Calculated properties

In the lab, NbS3 (distorted ZrSe3 type, P-1) shows a density of 4.143 g/cm³.
Task: estimate the r²SCAN+D4 result for NbS3-HP.
Answer: theoretical density 4.13 g/cm3, formation energy ΔEcp relative to the most competing phases -30 meV per atom and N(EF) 0.11 per eV per atom

Task: estimate the r2SCAN meta-GGA result for Zr3N2 (R-3m).
Answer: theoretical density 6.88 g/cm3, formation energy ΔEcp relative to the most competing phases 15 meV per atom, energy of cohesion 6.92 eV per atom and N(EF) 0.40 per eV per atom